First-principles data

The (11-20) surface plane of ordered SnS0.5Se0.5 (space group R-3m) (t_film = 4.1 Å) was studied in PET-MAD-S 1.6 (machine-learned potential), where its γ_surf equals 0.1 J/m^2.

Within vdW-DF-C09, a film, in (110) orientation, of nickel monoaluminide (~14 Å thick, outermost Al replaced by Ge) is found to have an E_vac − E_F of 4.7 eV.

A 2D sheet of ordered Sb2Se2.5S0.5 (space group Pmn21) (2-layer-thick film) was studied in revPBE+D3, where its EA equals 4.3 eV.

Within DFT (PBEsol), Sn3Si5Ge4 (space group P31m) is found to have an E_f of 0.1 eV atom⁻¹.

The (111) surface plane of gold (space group Fm-3m) (t_film = 7.2 Å) was studied in LDA (VWN), where its density of states N(E) averaged over approximately E_F ± 0.2 eV equals 0.332 states/eV per atom.

Within PBE+D3(BJ), the (11-20) surface plane of alpha-lithium aluminum oxide (t_film = 7.1 Å) is found to have an EA of 2.4 eV.

Within PBE0@PBE, ordered Ga0.5Al0.5N (space group P3m1) is found to have a theoretical largest E_g near the Fermi energy of 4.640 eV and a theoretical HOMO-LUMO gap of 4.640 eV.

Within MEAM (force field), the (0001) surface plane of CoCu2 (space group P-3m1) (t_film = 19.0 Å) is found to have a γ_surf of 1.2 J/m^2.

A neutral Al interstitial in GaAl2As3 (space group P3m1) (36-atom cell) was studied in DFT-LDA, where its theoretical HOMO-LUMO gap equals 0.000 eV.

Within HSE06 hybrid DFT, Cd-site vanadium in zinc blende cadmium telluride (1 in every 16 substituted) is found to have a max. atomic spin moment m_s of 2.128 Bohr magnetons.

Within MACE-MPA-0 (machine-learned potential), Al3InPAs2Sb (space group Pmm2) is found to have a cell volume per atom of 25 Å³/atom.

Within DFT-LDA, a 2D sheet of 2H-molybdenum ditelluride (space group P63/mmc) (3-layer-thick film) is found to have an IP of 5.0 eV. Experiment gives MoTe2 (P63/mmc) an ionisation energy of 4.9 eV ((0001) face, photoemission).